DFT results

At the r2SCAN+rVV10 level, rhombohedral LaAlO3 (10-14) with a cubic La2Hf2O7 (110) overlayer shows a work of separation of 1.04 J/m², a shortest distance across of 2.04 Å and an interface dipole of -0.67 eV.